When a Ce-for-Ge substitution in orthorhombic germanium selenide is calculated with r²SCAN+rVV10, the unpaired electron count at charge +1 is 1 and the Ce local moment for q = +1 (PAW sphere) is 0.97 μ_B. We ran r²SCAN with half a core hole on an O atom (neighbours Ga at 2.04 Å (which has 5 O), In at 2.15 Å (6 O), In at 2.18 Å (6 O), In at 2.22 Å (6 O)) in a-In-Ga-O (cation ratio In:Ga = 3:1) (defect-free, quenched sample 5, 1 eV broadening, energy scale calibrated to ZnO's measured peak) (remark: not checked against measurements; a learned potential made the glass) and found that its oxygen K-edge photoabsorption cross section at peak 1 of 3 is 1.21 Mb, its O K-edge absorption cross section at the 2nd of 3 peaks is 0.65 Mb and its absolute height of the 3rd of 3 oxygen K-edge absorption peaks is 0.97 Mb. When an O atom (bonded to 1 Ga and 2 Zn; 2.99 Å from the defect) at an O vacancy with one H 2.1 Å away (charge -1; as H on metal; the missing O was bonded to 1 Ga and 2 Zn; the metals nearest to the vacant site are Zn at 1.4 Å, Ga at 1.6 Å, Zn at 2.8 Å, Zn at 3.4 Å and Zn at 3.6 Å) in amorphous InGaZnO₄ is calculated with r2SCAN meta-GGA (remark: such values missed their lab check; a learned potential made the glass; metals trap two of the electrons, and in HSE06 such forms are almost never as stable as charge +1), the ¹⁷O quadrupolar coupling constant C_Q is 4.20 MHz and the η (EFG) is 0.59. We ran r2SCAN meta-GGA on a pair made of a vacant Zn site and a vacant Se site in zincblende zinc selenide (space group F4̄3m, cubic) (charge -2, atom: Zn with 4 Se at 2.38 to 2.49 Å, 3.9 Å from the defect) and found that its Zn Bader charge q (ground state) is 0.78 e and its Bader charge difference Δq of Zn (defective minus pristine crystal) is -0.02 e. We ran r²SCAN+rVV10 on a free-standing (001) film of 6 cation layers cut from polar orthorhombic (Pca21) ZrO2 (polar axis c, 1×2 cell, with 2 × (OH⁻ added on the positive face and H⁺ added on the negative face), doped with 2 Gd for Zr and 1 O vacancy per 53 Å² cell, dopants in the outermost cation layer at the polarization's positive face) (remark: not checked against measurements; includes a lasting rearrangement of the host) and found that its solution energy E_sol referenced to C-type Gd₂O₃ and monoclinic ZrO₂ is -0.325 eV per Gd. When randomly distributed substitutional Co on Ru sites in ruthenium (space group P6₃/mmc, hexagonal) (12.0 per 100 lattice sites, begun with parallel moments) is calculated with GGA-PBEsol, the typical spacing from one cobalt atom to the closest other cobalt atom is 2.61 Å, the typical nearest-neighbor distance from Co to Ru is 2.56 Å and the typical spacing from one ruthenium atom to the closest other ruthenium atom is 2.59 Å. When the etch step (*O)3SiF + HCl(g) → (*O)2SiClF + *OH (HCl breaking the Si-O back bond) on amorphous SiO₂ surface with 4.1 fluorine atoms per square nanometer (at the Si that starts bonded to F at 1.56, O at 1.61, O at 1.62 and O at 1.64 Å, whose 1.64 Å bond breaks, 1.45 nm² cell) is calculated with rev-vdW-DF2//r²SCAN+rVV10 (remark: not checked against measurements; one patch of a glass that a learned potential made; one site of one small amorphous model; the surface is metastable, as it has a lower form), the binding energy of the reactant to the surface (negative if bound) is -0.26 eV, the ΔE (separated reactants → product) is -0.69 eV and the net energy change from non-interacting reactants to product at the preferred site among those tested is -0.76 eV. We ran r2SCAN meta-GGA on an O atom (bonded to 3 In and 1 Zn; 3.63 Å from the defect) at interstitial H (charge +1; as a hydroxyl; nearest metals Ga at 2.5 Å, In at 2.5 Å, Ga at 2.8 Å, Zn at 2.9 Å and In at 2.9 Å) in amorphous In-Ga-Zn oxide (In:Ga:Zn = 2:1:3) (remark: such values missed their lab check; a learned potential made the glass) and found that its ¹⁷O quadrupolar coupling constant C_Q is 4.19 MHz and its η (EFG) is 0.67. When a Ga atom (bonded to 4 O; 3.03 Å from the defect) at interstitial H (charge -1; as a hydroxyl; nearest metals Ga at 2.6 Å, In at 2.7 Å, In at 2.7 Å, In at 2.8 Å and Ga at 3.0 Å) in amorphous In-Ga oxide (In:Ga = 2:1) is calculated with r2SCAN meta-GGA (remark: not checked against measurements; a learned potential made the glass; it may ionize in a larger cell; metals trap two of the electrons, and in HSE06 such forms are almost never as stable as charge +1; without the cell's charged background, about 0.2 eV higher per unit of positive charge; with the core hole its sign may differ), the Ga 1s binding energy shift without final-state effects, relative to the Ga average in the defect-free film is 0.17 eV and the initial-state chemical shift of the Ga 1s XPS binding energy from the same atom's defect-free value is 0.17 eV. When gallium(III) oxide (space group R3̄c, rhombohedral) (corundum-type structure, in tension along [0001], other stresses relaxed) is calculated with r2SCAN meta-GGA (remark: not checked against measurements; approximate; only a few wavevectors were tested), the Cauchy stress at the first lattice instability (elastic type) is 34.0 GPa and the critical engineering tensile strain ε_c for the first lattice instability is 11.4 %. When the elementary step CH₃C(CH)C(CH₂)CH₃* → CH₃C(CH)C(CH)CH₃* + H* at the Al/Ru-terminated (110) surface of RuAl is calculated with harmonic transition-state theory on rev-vdW-DF2 (remark: this method missed its lab check on barriers), the log10(k_f/s⁻¹) at 200 °C is 9.7, the log10(k_f/s⁻¹) at 300 °C is 10.3, the log10(k_f/s⁻¹) at 400 °C is 10.7 and the log10 of the backward rate constant in site⁻¹ s⁻¹ at 300 °C and unit coverages is 5.8. We ran LAK on r²SCAN geometries on an O atom (bonded to 4 In and 1 Zn; to 3 In and 1 Zn without the defect; 3.74 Å from the defect) at an O vacancy (charge +2; the missing O was bonded to 3 In; nearest metals In at 2.4 Å, In at 2.5 Å, Zn at 2.8 Å, In at 3.2 Å and In at 3.4 Å) in amorphous In-Zn oxide (In:Zn = 2:1) (remark: such values missed their lab check; a learned potential made the glass; the sign means little, as η is near 1) and found that its ¹⁷O quadrupolar coupling constant C_Q is -1.36 MHz. When monoclinic Hf₀.₅Zr₀.₅O₂, space group P21/c, doped with lutetium (6.25% of cation sites) and containing 1.56% compensating oxygen vacancies (clamped to the polar phase's (001) plane at -2% biaxial strain, in its own lowest orientation, one quasi-random Hf15Zr15Lu2O63 cell) is calculated with HSE06 on r²SCAN+rVV10 geometries (remark: not checked against measurements), the HOMO energy relative to the polar Pca2_1 film, anion-aligned is -0.14 eV and the anion-aligned conduction band edge, with the polar Pca21 film's conduction band edge as zero is 0.02 eV. We ran GGA-PBEsol on antipolar Pbca-HfO₂ with 6.25% of the host cations replaced by tin (clamped to the polar phase's (111) plane at 0% biaxial strain, in its own lowest orientation, one quasi-random Hf30Sn2O64 cell) (remark: not checked against measurements) and found that its calculated VBM–CBM gap (counting any defect levels) is 3.81 eV. We ran r2SCAN meta-GGA on a Zn atom (bonded to 3 O; to 4 O without the defect; 1.70 Å from the defect) at an O vacancy with one H 2.3 Å away (charge -1; as H on metal; the missing O was bonded to 1 Ga and 3 Zn; the metals nearest to the vacant site are Ga at 1.5 Å, Zn at 1.7 Å, Zn at 1.7 Å, Zn at 2.6 Å and In at 3.4 Å) in amorphous indium gallium zinc oxide with an atomic ratio of In:Ga:Zn = 1:3:6 (remark: not checked against measurements; a learned potential made the glass; metals trap two of the electrons, and in HSE06 such forms are almost never as stable as charge +1; without the cell's charged background, about 0.2 eV higher per unit of positive charge; with the core hole its sign may differ) and found that its Zn 1s binding energy shift without final-state effects, relative to the Zn average in the defect-free film is 0.89 eV and its initial-state chemical shift of the Zn 1s XPS binding energy from the same atom's defect-free value is 0.66 eV. When Nb_5/TiN(111)-Ti (clean surface, Ti-terminated) (unreacted with the surface) is calculated with r²SCAN+rVV10 (remark: this method missed its lab check; the program warned about an electronic state; the slab's magnetism may be an artefact), the E_upright/heaped − E_flat is 1.02 eV.